Q: What does LAK on r2SCAN geometries give for AlP:Si (F-43m, [Si] = 1.5×10²¹ cm⁻³, 6.25% of the P sublattice) (periodic neutral impurities, r2SCAN lattice of the undoped host, spin-orbit coupling neglected) (remark: not checked against measurements; its carriers are neither clearly free nor bound; the valence band edge is ill-defined)?
A: The average energy of the Si p states in the valence band relative to the VB edge is -0.08 eV, the bottom of the Si p level in the valence band (above the valence band edge) is -0.21 eV, the maximum energy of the Si p level in the valence band, relative to the valence band maximum is 0.02 eV, the filling of the Si p level in the valence band is 100 % and the share on Si of the Si p level in the valence band is 29 %.